First-principles data

1. SnTiS₂Se₂, free-standing 2D crystal, cell parameters taken from HfSnS₂Se₂: DFT-LDA nearest-neighbor distance averaged over all atoms 2.495 Å, vertical height h between the lowest and highest atoms 3.080 Å, mean distance between the titanium site and the 6 closest atoms 2.517 Å
2. MoBiLiO₆ [Imma]: HSE06@PBE calculated direct band gap 2.884 eV
3. ScCu2InO4 [C2/m], -3% biaxial strain in the (001) plane: GLLB-SC electron effective mass 0.53 mₑ
4. VNa₃O₄ [I4̄2m], cell parameters taken from Ag₃VO₄: DFT (PBEsol) (remark: doubtful) hole effective mass mh* harmonically averaged over directions 5.257 mₑ